Within r2SCAN+D3(BJ)-ATM, KNa2SbS2Se2 (Fmm2) is found to have a computed band gap of 2.1 eV.